At the HSE06+D3(BJ) level, ReMo3S4Se2Te2 (P3m1) shows a theoretical energy band gap of 0.00 eV.

At the LDA level, Ba2CuNiGe6 (Amm2) shows a D(E) averaged from about 0.2 eV below to about 0.2 eV above EF of 0.340 states/eV per atom.

According to N12, AuBO2 (Fmmm) has a reciprocal of the direction-averaged inverse hole effective mass of 1.275 m_e.

At the rVV10 level, Pt3TeS5 (Cm) shows a formation energy of -0.42 eV atom⁻¹.